1. In4CdAs4Se (space group Cm): hybrid DFT (HSE06) calculated bandgap 0.58 eV
2. Ba5Nb3O13 (space group P63/m): hybrid DFT (HSE06) calculated bandgap 3.49 eV